{"compound": "SiH2Cl2 adsorbed on bare TiN(111), ending in Ti", "system": "coverage 1.08 per nm², reacted: split into SiH2 (on Ti) and 2 × Cl (on Ti), 2 Si-Cl bonds opened", "method": "vdW-DF2", "remark": "the same calculation in r2SCAN+rVV10 missed its lab check; other products may be lower", "reactive adsorption energy from the gas (negative if exothermic) [eV]": -5.93}